At the PBEsol level, Sr2Ca4GeO8 [I4/mmm] shows a formation energy per atom of -2.70 eV/atom.
At the r²SCAN level, CaRuO4 [I41/a] (-1% biaxial strain in the (001) plane) shows a max. atomic spin moment ms of 0.906 Bohr magnetons, an elastic strain energy of 1.492 meV per atom and an average in-plane stress (tensile positive) of -1.881 GPa.
At the r2SCAN+rVV10 level, InBiSe [P21/m] shows a formation energy per atom of -0.38 eV/atom.
According to r²SCAN, Y2Fe2CSi2 [C2/m] (at 6 GPa) (remark: without LO-TO splitting) has a highest Γ-point phonon frequency of 886 cm-1.
At the WC level, InBiO4 [Cmmm] shows a calculated band gap Eg of 0.00 eV.
At the r²SCAN level, ordered Zr0.5Ti0.5Si2 [Amm2] shows an intrinsic resistivity at 300 K of 22.0 uOhm cm.
At the MACE-MPA-0 (machine-learned potential) level, Hf2TaAl [P4/mmm] shows a formation energy per atom of -0.19 eV/atom.
At the PBEsol level, ordered Ca0.25Sr0.75S [P4/mmm] (+3% biaxial strain in the (100) plane, other dimensions held) shows a calculated band gap Eg of 2.31 eV.
According to PET-OMat-S (machine-learned potential), ordered Cd0.25Zn0.75O [R-3m] (remark: without LO-TO splitting) has a highest Γ-point phonon frequency of 479 cm-1.
According to HSE06, AlGa3AsSb3 [Pmm2] has a V/N of 27.4 Å3/atom.
According to DSH, CsRbLi2I4 [Imm2] (-2% biaxial strain in the (100) plane) has a calculated band gap Eg of 6.17 eV.
At the r²SCAN level, FeB2 [Pnma] (at 10 GPa) shows a lattice parameter along the a axis of 4.741 Å, a length of lattice vector b of 4.738 Å, a c-axis length of 3.673 Å, a volumetric mass density of 6.236 g/cm³, a mean NN distance of 1.813 Å and a shortest B–neighbor distance in the first coordination shell of 1.720 Å.